Within r2SCAN ΔSCF, the (Si_C–F_C) defect complex in 4H-silicon carbide (4H polytype, charge +1, on the C site with 4 Si at 1.89 Å, atom: Si with 4 Si at 2.17 to 2.21 Å, part of the defect) (remark: such values missed their lab check; the frozen core may make Si's shifts 10 to 20% too large) is found to have a core-level Si 2p binding-energy shift (relative to the mean over Si's sites in the perfect crystal) of -2.42 eV, an initial-state part of the Si 2p shift (relative to the mean over Si's sites in the perfect crystal) of -2.06 eV and a final-state (screening) part of the Si 2p shift (relative to the mean over Si's sites in the perfect crystal) of -0.36 eV. Within HSE06 ΔSCF, a Si atom (bonded to 1 P at 2.34 Å and 3 Si at 2.35 to 2.40 Å; bonded to the added P; 0.8 Å into the Si from the interface) at a Si dangling bond (backed by two O and one Si) with P in place of the Si (charge 0; 1.5 Å into the amorphous SiO2 from the interface) in a stack of (110)Si/SiO2 structure (remark: atoms' shifts narrowly missed their lab check; one small model of the interface; the frozen core made Si's shifts 12% too large in test molecules) is found to have a core-level Si 2p binding-energy shift (relative to the same atom without the defect) of 0.07 eV. A Si atom (bonded to 4 O at 1.61 to 1.64 Å; 4.3 Å from the defect's centre; 2.5 Å into the amorphous SiO2 from the Si/SiO2 interface at the channel's lower face) at interstitial H (charge -1; 1.8 Å into the amorphous SiO2 from the SiO2/Hf0.5Zr0.5O2 interface nearest the channel's lower face) in a stack of Hf0.5Zr0.5O2/SiO2 bilayer on (001) silicon was studied in HSE06 ΔSCF (remark: atoms' shifts narrowly missed their lab check; one small model of the interface; the frozen core made Si's shifts 12% too large in test molecules; includes this model's interface dipole), where its core-level Si 2p binding-energy shift (relative to the mean line inside the Si without the defect) equals 2.35 eV. Within HSE06 ΔSCF, a Si atom (bonded to 2 O at 1.76 to 1.79 Å, 1 C at 1.81 Å and 1 Si at 2.31 Å; 2.6 Å from the defect's centre; 0.8 Å into the amorphous SiO2 from the interface) at Si on C's site (charge +2; 0.3 Å into the 4H-SiC from the interface) in a stack of SiO2 layer on the 4H-SiC(11-20) surface (remark: atoms' shifts narrowly missed their lab check; one small model of the interface; includes a wider rearrangement of the stack; atoms move off their sites; the frozen core made Si's shifts 12% too large in test molecules; not converged with the cell's size) is found to have a core-level Si 2p binding-energy shift (relative to the same atom without the defect) of 1.68 eV. A Si atom (bonded to 4 Si at 2.35 to 2.37 Å; 2.4 Å from the defect's centre; 2.0 Å into the Si0.75Ge0.25 from the interface) at a Si vacancy (charge -1; spin moment 1 μB; 3.4 Å into the Si0.75Ge0.25 from the interface) in a stack of SiO2 on the (001) surface of Si0.75Ge0.25 constrained in plane to the silicon lattice was studied in HSE06 ΔSCF (remark: atoms' shifts narrowly missed their lab check; one small model of the interface; the alloy is an ordered stand-in; the mean of any spin-split line; atoms move off their sites; a bond of the stack has broken; the defect has rebonded away from its first site; the frozen core made Si's shifts 12% too large in test molecules), where its core-level Si 2p binding-energy shift (relative to the mean line inside the Si0.75Ge0.25 without the defect) equals -0.66 eV. Within r2SCAN ΔSCF on HSE06 geometries, a Si atom (bonded to 1 O at 1.62 Å, 2 N at 1.70 to 1.77 Å and 1 S at 2.12 Å; bonded to the added S; 3.6 Å into the amorphous Si4O5N2 from the interface) at an N dangling bond (backed by two Si) with S in place of the N (charge 0; 4.0 Å into the amorphous Si4O5N2 from the interface) in a stack of (001)Si/Si4O5N2 structure (remark: atoms' shifts narrowly missed their lab check; one small model of the interface; the frozen core made Si's shifts 12% too large in test molecules; includes this model's interface dipole) is found to have a core-level Si 2p binding-energy shift (relative to the mean line inside the Si without the defect) of 2.92 eV. A Si atom (bonded to 3 O at 1.60 to 1.75 Å and 1 Hf at 2.96 Å; 1.3 Å from the defect's centre; 0.2 Å into the amorphous SiO2 from the interface) at an O vacancy (charge 0; 0.4 Å into the orthorhombic Hf0.5Zr0.5O2 from the interface) in a stack of layer of (100)-oriented o-Hf0.5Zr0.5O2 with an amorphous SiO2 underlayer was studied in HSE06 ΔSCF (remark: atoms' shifts narrowly missed their lab check; one small model of the interface; the alloy is an ordered stand-in; the frozen core made Si's shifts 12% too large in test molecules), where its core-level Si 2p binding-energy shift (relative to the mean line inside the amorphous SiO2 without the defect) equals -1.27 eV.